Simulation summary

Task: estimate the HSE result for Cr substituting for Hf (Cr_Hf) in monoclinic HfO₂ [P2₁/c] (q = -1, 3 unpaired spins).
Answer: d(Cr–O) for the 4th nearest O atom 2.08 Å, spring constant along the line from chromium to the 4th closest oxygen atom 0.7 eV/Å², d(Cr–O) for the 5th nearest O atom 2.14 Å, spring constant along the line from chromium to the 5th closest oxygen atom -0.5 eV/Å², d(Cr–O) for the 6th nearest O atom 2.20 Å and spring constant along the line from chromium to the 6th closest oxygen atom -1.5 eV/Å²